{"compound": "interstitial H in amorphous Ga-Zn oxide (Ga:Zn = 1:5)", "system": "150-atom sample no. 7, Fermi level at the conduction band minimum, against ½H2", "method": "r2SCAN", "remark": "a learned potential made the glass; the activation energy is too high, to judge by measurements", "E_form,min + E_mig (long-range), charge +1 [eV]": 0.19}
{"compound": "reaction SiH3Cl* → SiH2Cl* + H* on Si-terminated ZrSi2(021) (axes c < a < b)", "method": "r2SCAN+rVV10//rev-vdW-DF2", "remark": "not checked against measurements", "reaction energy E_rxn, non-interacting separate adsorbates [eV]": -1.41}
{"compound": "gas-phase dissociative electron attachment e⁻ + SiMe3(NCO) → SiMe2(NCO) + CH3⁻", "method": "CCSD(T)//ωB97X-D3(BJ)", "remark": "not checked against measurements", "0 K thermochemical limit for the reaction [eV]": 3.93}
{"compound": "the reaction Ta((CH3)3CNH)(NH3)* → Ta((CH3)3CNH)(NH2)* + H* on N-terminated ε-TaN(10-11)", "method": "RPBE//rev-vdW-DF2", "remark": "the barrier may be too low, as DFT didn't follow the whole path", "Ea from the adsorbed reactant [eV]": 0.59}
{"compound": "bare W(110) surface relative to amorphous SiO2 with 4.1 OH nm⁻²", "system": "initial uptake of Hf(NO3)4 after the inhibitor acetic acid (100 Pa; a full layer wherever it stays), at 10 Pa precursor", "method": "transition-state theory on r2SCAN+rVV10 (no better than guessing on published processes)", "remark": "this method missed its lab check on sticking probabilities; first steps on ideal surfaces, not a film's selectivity; one patch of a glass that a learned potential made; the limits are for a further step that takes 1 s or no time; the slab has a lower form; this approach missed its lab check on selectivity; uptake on W(110) is rough", "lower limit of log_10[R_uptake(W(110))/R_uptake(SiO2)] at 150 °C": 0.0, "upper limit of the log10 uptake-rate ratio W(110)/SiO2 at 150 °C": 9.0}
{"compound": "H-covered diamond(001)-2×1", "system": "reaction CH3(g) + H* → CH4(g) (abstraction by a radical) at a surface C atom, 1.01 nm² cell", "method": "transition-state theory on ωB97M-V//r2SCAN+rVV10 with a CCSD(T) cluster correction", "remark": "r2SCAN+rVV10 missed its lab check on barriers", "log10 r (r in s⁻¹ per free site), from the gas phase at 1 Torr and 700 °C": 1.2, "log10 r (r in s⁻¹ per free site), from the gas phase at 1 Torr and 900 °C": 1.7, "log10 r (r in s⁻¹ per free site), from the gas phase at 1 Torr and 1100 °C": 2.1}
{"compound": "isolated neutral In–Ta diatomic system", "system": "lowest-lying state found, central collision (b = 0), energy in the centre-of-mass frame", "method": "scalar-relativistic r2SCAN", "remark": "not checked against measurements", "r_min at 300 eV [angstrom]": 0.975, "r_min at 1000 eV [angstrom]": 0.734, "r_min at 3000 eV [angstrom]": 0.540}
{"compound": "Be-doped rock-salt MgO (1 Be replacing Mg in 16 formula units)", "system": "monoclinic Cm structure, constrained to the VN lattice in the (001) film plane", "method": "r2SCAN+rVV10", "remark": "not checked against measurements", "E(strained) − E(stress-free) [meV per formula unit]": 14.4, "avg. in-plane stress (tensile +, compressive −) [GPa]": -6.9, "in-plane biaxial strain (tensile positive) [%]": -1.91}
{"compound": "process CHBr3(g) + e⁻ → CBr3(g) + H⁺(g) + 2e⁻", "method": "ωB97M-V//ωB97X-D3(BJ)", "0 K thermochemical limit for the reaction [eV]": 17.43}
{"compound": "N on O's site in amorphous In-Ga-Zn oxide (In:Ga:Zn = 1:1:2)", "system": "at an O site originally bonded to Zn at 1.92 Å, Zn at 1.95 Å, In at 2.11 Å, Fermi level at the conduction band minimum, against ½N2 and ½O2", "method": "HSE06", "remark": "a learned potential made the glass; not checked against measurements, and a related check on crystals missed; one site in one model", "formation energy at charge -1 [eV]": 3.92}
{"compound": "gas-phase dissociative electron attachment e⁻ + CuCp(PF3) → CuCp + PF3⁻", "method": "ωB97M-V//ωB97X-D3(BJ)", "remark": "not checked against measurements", "0 K thermochemical limit for the reaction [eV]": 2.09}
{"compound": "gaseous PO⁻", "system": "triplet, anion of: phosphorus monoxide", "method": "ωB97X-D3(BJ)", "P partial atomic charge (Hirshfeld) [e]": -0.50, "O partial atomic charge (Hirshfeld) [e]": -0.50, "Hirshfeld ρs(P)": 1.55, "Hirshfeld ρs(O)": 0.45}
{"compound": "addition reaction MoO2Br2 + SiH2Cl2 → MoO(SiH2ClO)Br2Cl in the gas phase", "method": "ωB97M-V//ωB97X-D3(BJ)", "κ_Eck at 100 °C for the highest-lying TS": 1, "κ_Eck at 200 °C for the highest-lying TS": 1, "κ_Eck at 300 °C for the highest-lying TS": 1, "κ_Eck at 400 °C for the highest-lying TS": 1}
{"compound": "amorphous In-Zn oxide (In:Zn = 1:2)", "system": "Zn atom (neighbours O at 1.96, 1.99, 2.03, 2.11 and 2.20 Å; H at 2.16 Å; nearest metal In at 2.94 Å; 2.16 Å from the defect) at interstitial H (charge 0; as H on metal; nearest metals Zn at 2.2 Å, In at 2.5 Å, In at 2.6 Å, In at 2.9 Å and Zn at 3.0 Å)", "method": "r2SCAN", "remark": "a learned potential made the glass; the structure isn't a minimum in HSE06; this form is never the stable one in HSE06", "s-like net spin within the atom's PAW radius [electrons]": -0.006, "p contribution to the atom's net spin in its projector augmented-wave (PAW) sphere [electrons]": -0.004, "net spin of d character in the atom's projector augmented-wave sphere [electrons]": 0.020}
{"compound": "GaMe3 adsorbed on Si(100)-(2×1), with one H on each dimer atom", "system": "undissociated, 0.85 molecules/nm²", "method": "r2SCAN+rVV10", "remark": "at best metastable, as a reacted form is lower in r2SCAN+rVV10", "net atoms-in-molecules (Bader) charge on the adsorbate [e]": -0.05, "change in vacuum level on adsorption [eV]": 0.14}
{"compound": "an isolated pair of neutral Ru and Bi atoms", "system": "lowest electronic state found, relative to the separate atoms", "method": "scalar-relativistic Hartree-Fock", "remark": "not checked against measurements", "interaction energy ΔE_int at 0.4 Å [eV]": 8201.2, "interaction energy ΔE_int at 0.45 Å [eV]": 5736.8, "interaction energy ΔE_int at 0.5 Å [eV]": 4139.7, "interaction energy ΔE_int at 0.6 Å [eV]": 2314.7, "interaction energy ΔE_int at 0.7 Å [eV]": 1347.1, "interaction energy ΔE_int at 0.8 Å [eV]": 801.7}